amorphous In-Ga oxide (In:Ga = 1:5), O atom (bonded to 3 Ga; 2.73 Å from the defect) at an O vacancy (charge +2; the missing O was bonded to 4 Ga; nearest metals Ga at 2.1 Å, Ga at 2.3 Å, Ga at 2.4 Å, Ga at 2.7 Å and Ga at 3.1 Å) / DFT-r2SCAN (remark: such values missed their lab check; a learned potential made the glass; includes a lasting rearrangement of the glass) / NQCC C_Q for ¹⁷O 6.86 MHz / ηQ 0.26